DFT results

According to PBEsol+SOC, Heusler AlCu2Zr has a calculated band-gap energy of 0.0 eV. According to LDA, ZB indium(III) phosphide (-1.5% biaxial strain parallel to (001)) has a calculated band-gap energy of 0.6 eV. When unstrained InP (cubic (-43m), F-43m) is measured, the band gap is 1.35 eV.